Computed values

| Formula | System | Method | HOMO eigenvalue at an interatomic distance of 0.2 Å [eV] | HOMO eigenvalue at an interatomic distance of 0.25 Å [eV] | HOMO eigenvalue at an interatomic distance of 0.3 Å [eV] | HOMO eigenvalue at an interatomic distance of 0.35 Å [eV] | HOMO eigenvalue at an interatomic distance of 0.4 Å [eV] | HOMO eigenvalue at an interatomic distance of 0.45 Å [eV] |
|---|---|---|---|---|---|---|---|---|
| pair of neutral O and Bi atoms in vacuum | lowest-lying electronic state obtained | scalar-relativistic r²SCAN | -2.81 | -2.70 | -2.75 | -3.26 | -3.95 | -4.08 |